Computed values

Compound & Symmetry & System & Method & Result \\
\hline
monoclinic AlIn2 & C2/m, no. 12 & - & SOGGA11 & formation energy 0.08 eV/atom \\
rhombohedral ordered In0.75Ga0.25N & R-3m, no. 166 & - & HSE06 hybrid DFT & formation energy 0.24 eV/atom \\
Ga3AlP2As2 & P3m1 & - & r2SCAN+D3(BJ)-ATM & calculated smallest direct gap 1.453 eV \\
tetragonal PtMn3N & P-4m2, no. 115 & - & r2SCAN meta-GGA & elastic Debye temperature 397.3 K \\
tetragonal Rh4Zr4Zn3Mg & I4mm, no. 107 & uniaxially strained by -2.4% along [001] & r2SCAN meta-GGA & volume 16.5 Å³/atom \\
cubic PdRuSi & F-43m, no. 216 & - & PET-OMat-S (machine-learned potential) & shear modulus (Hill average) 65.17 GPa; Young's modulus (Hill average) 174.9 GPa; elastic constant C11 352.5 GPa; elastic constant C12 100.8 GPa; elastic constant C44 40.58 GPa; Poisson's ratio (Hill average) 0.342 \\
cubic Fe4PdCr & F-43m, no. 216 & - & PET-OMat-S (machine-learned potential) & formation energy 0.04 eV/atom \\
orthorhombic Zr3Sc & Pmm2, no. 25 & - & DFT (PBEsol) & formation energy -0.02 eV/atom \\